Compound	Theory	Remark	Result
gas-phase reaction HfPh4 → HfPh3 + Ph	PBE0-D3(BJ)	not checked against measurements	bond strength as the dissociation enthalpy at T = 298 K 374.3 kJ mol⁻¹; entropy of reaction, ΔS<sub>rxn</sub> (T = 298 K, P = 1 bar) 191 J/(mol K)
gas-phase reaction SiH3(NHEt) → SiH4 + HN=CHMe	ωB97M(2)//PBE0-D3(BJ)	not checked against measurements	reaction enthalpy at 298 K 130.1 kJ mol⁻¹